First-principles data

Within RPBE//rev-vdW-DF2, AlH3(N(CH3)3) adsorbed on Al-terminated Al3Ta(110) precovered with 7.2 Cl per nm² (1.4 nm² cell) (remark: the same calculation in rev-vdW-DF2 missed its lab check on clean surfaces; the surface itself rearranges; an adsorbed state may be short-lived; the layer has a lower arrangement that the search missed; may include a further rebuilding of the surface) is found to have an adsorption energy, with more negative values meaning stronger binding of -0.14 eV.
Within RPBE, an isolated Sn adatom at the B-type step (triangular microfacet) on Rh(111) (remark: the same calculation in r2SCAN+rVV10 missed its lab check on metal adatoms) is found to have an E_ads(step foot) relative to the gas-phase atom (negative = exothermic) of -4.705 eV.